Computed values

crystal & symmetry & system & theory & remark & highest Γ-point phonon frequency [cm^-1] \\
\hline
cubic Ca2AuSb (calcium gold antimonide) & Fm-3m & - & r2SCAN & without LO-TO splitting & 179 \\
monoclinic MgAg2Al2 intermetallic & C2/m & +1.2% biaxial strain in the (001) plane & PET-MAD-S 1.6 (machine-learned potential) & without LO-TO splitting & 328 \\